First-principles data

formula; space group; method; plasma frequency [eV]; rms Fermi velocity [×10⁵ m/s]; resistivity times mean free path [×10⁻¹⁶ Ω m²]; lowest plasma frequency [eV]; highest plasma frequency [eV]; resistivity times mean free path along best axis [×10⁻¹⁶ Ω m²]
Sc2RuGe2; P4/mbm; r2SCAN; 3.25; 4.17; 20.1; 2.25; 4.65; 10.6